LAK on r2SCAN geometries gives a Zn atom (bonded to 4 O; 2.14 Å from the defect) at an O vacancy holding one H (charge +1; as H on metal; the missing O was bonded to 1 Ga and 2 Zn; nearest metals Ga at 1.6 Å, Zn at 2.0 Å, Zn at 2.1 Å, Zn at 3.4 Å and Ga at 3.6 Å) in low-density amorphous InGaZnO4 (5.24 g/cm³) (remark: such values missed their lab check; a learned potential made the glass) a quadrupole coupling C_Q of ⁶⁷Zn of 29.7 MHz.